compound	space group	system	theory	remark	result
HgZn5SeTe5	P3m1	Li substituting for Zn (site 2 of 5), 1 in 15	DFT (PBEsol)	-	lattice parameter along the a axis 4.269 Å; length of lattice vector c 21.26 Å; doped-site bond distance d_avg, averaged over the 4 nearest neighbours 2.675 Å; atomic volume change ΔΩ/Ω0 -0.122 %
zinc tin oxide (ZnSnO3)	C2/m	-	DFT (PBE)	-	ΔHf -1.52 eV per atom
ordered Hf0.75Zr0.25Se2	C2/m	-	PBE+D3(BJ)	-	lattice parameter along the a axis 25.11 Å; unit-cell parameter b 3.724 Å; length of lattice vector c 6.437 Å
Y2CO	R-3m	-	DFT (PBE)	doubtful: it includes the strain energy of another functional's geometry	ΔHf -1.78 eV per atom
Mg2ZnO3	Immm	(001) surface, 18.1 Å film	PW91	-	theoretical bandgap 1.53 eV
Fe2Co4Ni intermetallic	-	(100)-oriented film, about 10 Å thick (on the ordered crystal's own axes), with Mn for the outermost Co	DFT (PBEsol)	-	average nearest-neighbor distance 2.437 Å; distance between the outermost atomic planes 9.244 Å; distance from a substituted site to the nearest host atom in the film 2.480 Å
wurtzite InP	P6_3mc	(11-20)-oriented surface, 8.4 Å film	DFT (r2SCAN)	-	average nearest-neighbor distance 2.517 Å; slab thickness between the outermost nuclei 6.662 Å; minimum atomic pair distance r_min 2.493 Å
tantalum rhenium silicide (TaReSi4)	C2/m	-	PET-MAD-S 1.6 (machine-learned potential)	-	bulk modulus 177 GPa
aluminum bismuth oxide (AlBiO3)	R-3	(11-20)-oriented surface, 5.0 Å film	HSE03	-	theoretical bandgap 3.77 eV
Ca3AsCl3	Pm-3m	Se_Cl defect, 1 in 12	DFT (r2SCAN)	-	substitution energy E_sub 2.47 eV
ordered Hf0.5Zr0.5O2	P2_1	(100)-oriented surface, 10.1 Å film	DFT (PBEsol)	-	electron affinity (EA) 3.77 eV
ordered Mg0.8Zn0.2O	R-3m	Li_Zn defect, 1 in 4	DFT (PBEsol)	-	lattice parameter along the a axis 2.978 Å; length of lattice vector c 36.47 Å; doped-site bond distance d_avg, averaged over the 6 nearest neighbours 2.140 Å; atomic volume change ΔΩ/Ω0 -0.854 %